1. calcium rhodium nitride (CaRhN) (P42/mmc), iridium replacing rhodium (Ir_Rh), site fraction 1/8: r2SCAN meta-GGA substitutional energy -0.22 eV
2. SrBiBS4 (P-1), neutral Sr vacancy, 28-atom cell, from the pure elements: HSE06 hybrid DFT (remark: doubtful: it includes the strain energy of another functional's geometry) defect formation energy 6.13 eV
3. Na2Li2ZrS2O2 (C2/m): MACE-MPA-0+D3(BJ) (machine-learned potential) heat of formation -1.94 eV per atom
4. Y-Zn-Sn compound YZn2Sn2 (Cmcm), (001) slab, 8.6-Å-thick slab: DFT-LDA (remark: doubtful: it includes the strain energy of another functional's geometry) surface energy γ 1.22 J/m^2
5. GaAlO2 (R-3m), N substituting for O, 1 in 14: r2SCAN meta-GGA cell parameter a 2.824 angstrom, lattice parameter c 18.02 angstrom, average nearest-neighbor distance at the 4-coordinate dopant site 1.896 angstrom, atomic volume change ΔΩ/Ω0 0.637 %
6. Ca-Mg-La compound CaMgLa2 (P4/mmm), (110) slab, 5.7-Å-thick slab: MVS calculated band gap 0.00 eV
7. Ir-Co-Cu-Al compound IrCo2Cu2Al5 (C2/m), (010) slab, 4.0-Å-thick slab: r2SCAN meta-GGA surface energy γ 1.80 J/m^2
8. tetragonal BaWO4, indium replacing tungsten (In_W), site fraction 1/8: r2SCAN meta-GGA total magnetization of the cell 3 μB, maximum atom-resolved spin moment 0.647 μB
9. Sr-Mg-Pt-In compound SrMg2PtIn (I4mm), neutral indium on the platinum site (In_Pt), supercell size: 25 atoms, reference: pure elements: optB86b-vdW (remark: doubtful: it includes the strain energy of another functional's geometry) defect formation energy 1.36 eV
10. Li-Zn-Ag compound Li3ZnAg3 (Amm2): DFT (PBEsol) (remark: doubtful: it relaxed to a cell whose proportions differ from the given one's by over 8%) optical reflectance for 589 nm light 88.78 %, n(589 nm) 0.562, extinction coefficient k at 589 nm 4.196, n(193 nm) 0.777, extinction coefficient k at 193 nm 1.361
11. Sc2GeTe4(001) slab (P-1), 6.4-Å-thick slab: HSE03+SOC calculated band gap 0.00 eV
12. Ba2HgO2Br2(010) slab (C2/m), 10.6-Å-thick slab: r2SCAN meta-GGA CBM depth below vacuum 1.63 eV